Calculated properties

α-cristobalite SiO2(101) slab bearing 4.9 single silanols (≡Si-OH) per square nanometer of surface, band of the antisymmetric Si-O stretch of O bonded to two Si (one mode per cell) at the reacting site before the step O-SiMe3* + SiCl4 → O-SiCl3* + SiMe3Cl (earlier: SiMe3(NMe2) binds at O-H and loses NMe2 as HNMe2), 1.6 nm² cell / HSE06-D3(BJ) / average interatomic distance in the bonds that stretch 1.620 Å